Al2AsSb [P4/mmm, tetragonal] was studied in PBEsol+SOC, where its density of states within about 0.2 eV of the Fermi energy equals 0.491 states/eV per atom and its average v_F equals 6.466 10⁵ m/s.
HfNi2Si2 [I4/mmm, tetragonal] (uniaxially strained by +2% along [001], zero transverse strain) was studied in RPBE, where its density of states within about 0.2 eV of the Fermi energy equals 0.580 states/eV per atom, its elastic strain energy equals 4.905 meV/atom and its σ_uniaxial (tensile > 0) equals 5.016 GPa.
Within DFT-r2SCAN, MgCuPBr [P4/mmm, tetragonal] is found to have a density of states within about 0.2 eV of the Fermi energy of 0.602 states/eV per atom and an average v_F of 4.239 10⁵ m/s.
Within DFT (LDA), NiAs-type CrTe [P63/mmc] (+1.5% shear strain between [11-20] and [0001]) is found to have a density of states within about 0.2 eV of the Fermi energy of 0.737 states/eV per atom, an average v_F of 3.719 10⁵ m/s, a spin polarization near the Fermi level of 37.54 %, a largest local spin magnetic moment μ_spin of 3.377 μ_B, an elastic strain energy of 0.798 meV/atom and a shear stress of 0.820 GPa. Experimentally, unstrained CrTe (NiAs type, P63/mmc) has an ordered moment of 2.45 μB (for Cr).
Within DFT-PBEsol, WCu [P4/nmm, tetragonal] is found to have a density of states within about 0.2 eV of the Fermi energy of 0.534 states/eV per atom, an average v_F of 3.972 10⁵ m/s and a relative energy E_rel vs. the CuPt-type polymorph of -74.22 meV/atom.
HfMo3N4 [Cmmm] was studied in DFT (LDA), where its density of states within about 0.2 eV of the Fermi energy equals 0.679 states/eV per atom.
Within PBE+D3(BJ), Se [C2/m, monoclinic] (remark: doubtful: the k-mesh, or the interpolation on it, may be too coarse) is found to have a density of states within about 0.2 eV of the Fermi energy of 0.157 states/eV per atom and an average v_F of 5.738 10⁵ m/s.
Within DFT-PBEsol, PbZnTe2 [R3m, rhombohedral] (at the lattice parameters of HgZnTe2) (remark: doubtful) is found to have a density of states within about 0.2 eV of the Fermi energy of 0.089 states/eV per atom.
SbGaPAs [R3m, rhombohedral] was studied in r²SCAN+D3(BJ), where its density of states within about 0.2 eV of the Fermi energy equals 0.176 states/eV per atom and its average v_F equals 4.178 10⁵ m/s.
Within WC, NbVO4 [Cmmm, orthorhombic] (uniaxially strained by +2.25% along [001], zero transverse strain) is found to have a density of states within about 0.2 eV of the Fermi energy of 0.637 states/eV per atom, a spin polarization near the Fermi level of 93.01 % and a largest local spin magnetic moment μ_spin of 1.716 μ_B.
Within rev-vdW-DF2, CaSn2ZnSe4 [P4mm, tetragonal] (at p = 1 GPa) is found to have a density of states within about 0.2 eV of the Fermi energy of 0.212 states/eV per atom.
TaRuIrCo [Pmmm] was studied in DFT-r2SCAN, where its density of states within about 0.2 eV of the Fermi energy equals 0.808 states/eV per atom and its average v_F equals 3.992 10⁵ m/s.
TaSn2S3Se3 [P3m1, trigonal] (at p = 0.5 GPa) was studied in DFT-PBE, where its density of states within about 0.2 eV of the Fermi energy equals 0.249 states/eV per atom.
Within DFT-r2SCAN, HfCo2PtSi4 [Pm, monoclinic] is found to have a density of states within about 0.2 eV of the Fermi energy of 0.408 states/eV per atom.
PtPdGeSi [Pm] (-1% uniaxial strain along [100]) was studied in DFT-PBEsol, where its density of states within about 0.2 eV of the Fermi energy equals 0.249 states/eV per atom, its elastic strain energy equals 0.790 meV/atom and its σ_uniaxial (tensile > 0) equals -1.645 GPa.
Within DFT-PBE, PdNiSi2 [P21] is found to have a density of states within about 0.2 eV of the Fermi energy of 0.321 states/eV per atom.
In2PSb [P3m1, trigonal] (+1% (11-20) biaxial strain) was studied in DFT (LDA) (remark: doubtful: the k-mesh, or the interpolation on it, may be too coarse), where its density of states within about 0.2 eV of the Fermi energy equals 0.067 states/eV per atom.
MnRuO3 [R3c, rhombohedral] (+2% (0001) biaxial strain) was studied in RPBE (remark: doubtful), where its density of states within about 0.2 eV of the Fermi energy equals 0.416 states/eV per atom, its spin polarization near the Fermi level equals 98.63 % and its largest local spin magnetic moment μ_spin equals 3.614 μ_B.
Within DFT (LDA), GeSi2C2 [R3m, rhombohedral] is found to have a density of states within about 0.2 eV of the Fermi energy of 0.242 states/eV per atom.
Within DFT-PBEsol, Ag2CuIn [P3m1, trigonal] (at p = 2.5 GPa) (remark: doubtful: the k-mesh, or the interpolation on it, may be too coarse) is found to have a density of states within about 0.2 eV of the Fermi energy of 0.243 states/eV per atom and an average v_F of 10.62 10⁵ m/s.
Within optB88-vdW, GeSiN2 [P-6m2] is found to have a density of states within about 0.2 eV of the Fermi energy of 0.473 states/eV per atom and an average v_F of 4.879 10⁵ m/s.
Ru2GeSi [Pmn21] (on the lattice of Ni2GeSi) was studied in DFT-PBE, where its density of states within about 0.2 eV of the Fermi energy equals 0.774 states/eV per atom.
PtNiGe2 [Pmn2_1, orthorhombic] was studied in DFT-PBEsol, where its density of states within about 0.2 eV of the Fermi energy equals 0.323 states/eV per atom.
Within DFT-PBEsol, θ-CuGa2 (-2.25% equibiaxial strain in (001), other strain components zero) is found to have a density of states within about 0.2 eV of the Fermi energy of 0.247 states/eV per atom, an average v_F of 11.01 10⁵ m/s, an elastic strain energy of 10.47 meV/atom and a mean in-plane stress (negative in compression) of -5.107 GPa.